First-principles data

Formula; Space group; Functional; Total magnetic moment per atom [Bohr magnetons per atom]
HfMnRh2; Fm-3m; DFT (PBEsol); 1.18
Sb2(SO4)3; C2; r²SCAN+rVV10; 0.00
CaY2ZrO6; R3; r2SCAN meta-GGA; 0.00
BiSnO2I; Cmcm; HSE06 hybrid DFT; 0.00
MnCrOs2O5F3; Pmn21; r2SCAN meta-GGA; 0.00
Mn3Ti2V3O12; P1; r²SCAN+rVV10; 0.10
CoIr; P4/mmm; r2SCAN meta-GGA; 0.00
Cu2GeSe3; P1; DFT (PBEsol); 0.00